First-principles data

We ran rev-vdW-DF2//r2SCAN+rVV10 on the reaction Si-H* + Si2Cl6 → Si-Cl* + SiH(SiCl3)Cl2 (ligand's swap with surface hydrogen; SiCl3 = trichlorosilyl) on H-terminated Si(100)-(2×1) with one H per dimer atom (1.18 nm² surface cell) (remark: not checked against measurements) and found that its adsorption energy before reaction (negative if bound) is -0.52 eV, its reaction energy (from the separated reactants to the separated products) is -0.01 eV, its reaction energy (from the separated reactants to the adsorbed products, before desorption) is -0.44 eV and its desorption energy of the gaseous product is 0.42 eV.
When the etch step (*O)2Si(OH)2 + HCOOH(g) → (*O)Si(OCHO)(OH)2 + *OH (HCOOH breaking the Si-O back bond; once the site has reacted with 1 H2O) on OH-terminated amorphous SiO2 (4.1 OH nm⁻²) (initial coordination shell of the reacting Si: 4 O at 1.61, 1.63, 1.63 and 1.63 Å, scissile bond 1.63 Å, supercell area 1.45 nm²) is calculated with HSE06-D3(BJ)//r2SCAN+rVV10 with a ωB97M-V cluster correction (remark: not checked against measurements; one patch of a glass that a learned potential made; one site of one small amorphous model; the surface is metastable, as it has a lower form), the adsorption energy before reaction (negative if bound) is -0.84 eV and the reaction energy (from the separated reactants to the product) is 0.02 eV.